First-principles data

compound	system	method	remark	HOMO level of the slab's upper half relative to vacuum [eV]	lowest unoccupied state in the upper half of the slab, referenced to the vacuum level [eV]
hydroxyl-covered β-Ga2O3(010) (5.8 bridging and 5.8 terminal OH/nm²) after OH-to-Cl ligand exchange at 0.7 sites/nm²	lateral cell area of 1.37 nm²	r2SCAN+rVV10	-	-7.24	-3.76
initially clean MgO(100) with 8.5 adsorbed HBr molecules per nm²	lateral cell area of 1.41 nm²	HSE06//r2SCAN+rVV10	a rebuilt layer, which a real surface needn't reach	-8.34	-2.59
initially bare amorphous HfO2 surface after substitution of 2 F for each of 10.0 O atoms per nm²	lateral cell area of 1.20 nm²	HSE06//r2SCAN+rVV10	a rebuilt layer, which a real surface needn't reach; one patch of a glass that a learned potential made; the slab may be too thin	-9.87	-4.16
a rearranged form of amorphous SiO2 with free OH, after adsorbing 0.7 HF per nm²	1.45 nm² cell	r2SCAN+rVV10	a rebuilt layer, which a real surface needn't reach; one patch of a glass that a learned potential made	-8.72	-2.35
initially bare β-Si3N4(10-10), after replacing 4.5 N per nm² by 3 F each	1.32 nm² cell	HSE06//r2SCAN+rVV10	a rebuilt layer, which a real surface needn't reach	-8.68	-2.92
HCl-covered rutile TiO2(110) (0.9 HCl/nm², initially bare)	lateral cell area of 1.15 nm²	r2SCAN+rVV10	sensitive to the slab's thickness	-8.03	-5.37
initially bare InP(110), after adsorbing 20.4 F per nm²	1.47 nm² cell	HSE06//r2SCAN+rVV10	a rebuilt layer, which a real surface needn't reach; r2SCAN+rVV10 missed its lab check on level shifts	-6.18	-4.08
AlN(10-10), with one OH on each top Al and one H on each top N, after adsorbing 8.6 HCl per nm²	lateral cell area of 0.93 nm²	r2SCAN+rVV10	a rebuilt layer, which a real surface needn't reach; the starting surface has a lower form	-7.22	-3.33
previously adsorbate-free (-111) face of monoclinic-phase ZrO2 in which 3.0 oxygen atoms per nm² have been exchanged for sulfur	lateral cell area of 1.33 nm²	r2SCAN+rVV10	-	-6.32	-3.75
hydroxylated rutile SnO2(110), with 4.7 terminal OH and 4.7 bridging OH per nm², after adsorbing 3.1 HF per nm²	1.29 nm² cell	HSE06//r2SCAN+rVV10	sensitive to the slab's thickness	-8.27	-4.93
dimer-reconstructed Si(100)-(2×1) surface with each dimer atom capped by one H	lateral cell area of 1.18 nm²	HSE06//r2SCAN+rVV10	-	-5.46	-3.59
hydroxylated α-Al2O3(0001) with 15.3 bridge-bonded OH per nm², after HF adsorption of 2.9 per nm²	lateral cell area of 1.37 nm²	r2SCAN+rVV10	a rebuilt layer, which a real surface needn't reach	-6.52	-0.82
initially clean GaN(10-10) with 9.1 adsorbed HF molecules per nm²	lateral cell area of 0.99 nm²	r2SCAN+rVV10	a rebuilt layer, which a real surface needn't reach	-6.58	-2.99
hydroxylated bixbyite In2O3(111), with 3.4 bridging OH per nm², after adsorbing 1.1 HF per nm²	1.78 nm² cell	r2SCAN+rVV10	a rebuilt layer, which a real surface needn't reach	-6.31	-4.56
restructured a-InGaZnO4 with OH groups after adsorption of 0.9 HCl molecules per nm²	lateral cell area of 1.16 nm²	r2SCAN+rVV10	a rebuilt layer, which a real surface needn't reach; one patch of a glass that a learned potential made	-6.74	-4.66